Computed values

formula  system  theory  isotropic ¹¹B hyperfine coupling constant [MHz]  ¹¹B anisotropic hyperfine constant b (A∥ = a + 2b) [MHz]  e²qQ/h for ¹¹B [MHz]  net spin within the atom's Voronoi cell [electrons]
c-boron nitride  pair made of N-site C and B-site Be, charge -1, spin 1/2, about C3v symmetry, nucleus: B with 4 N at 1.55 to 1.57 Å, 3.83 Å from the atom with the most spin, mean of 3 alike  PBEsol on HSE06 geometries  3.16  1.03  -0.18  0.006